| Compound | Space group | Functional | Remark | top zone-centre optical mode [cm^-1] |
|---|---|---|---|---|
| In2Ga3AlN6 | P3m1, #156 | PET-MAD-S 1.6 (machine-learned potential) | without LO-TO splitting | 770 |